Computed values

* Y2BiO2 in I4/mmm, tetragonal, hafnium atom occupying an yttrium lattice site (Hf(Y)), 1 out of 10: HSE06 hybrid DFT (remark: doubtful: it includes the strain energy of another functional's geometry) substitution energy 1.14 eV
* ThNAt in P4/nmm: r2SCAN+D3(BJ) lattice constant a 4.134 Å, lattice constant c 9.670 Å
* ordered InP0.25As0.25Sb0.5 in I-42m, tetragonal: HISS calculated widest gap near the Fermi level 0.607 eV, calculated gap between filled and empty levels 0.607 eV
* Re2SSe3 in P-1, sheet, 1 layer: HSE06+D3 calculated smallest direct gap 2.019 eV